Calculated properties

## zirconium(IV) fluoride (space group P2₁/c)
r²SCAN results
electronic dielectric constant: 2.71
lowest optical phonon frequency ω_opt(Γ): 101 cm^-1
highest optical phonon frequency for q → 0 including the nonanalytic term: 666 cm^-1
mean polar phonon frequency: 244 cm^-1

## Br₄I₂PdRb₂ (space group I4/mmm)
r²SCAN results
electronic dielectric constant: 9.97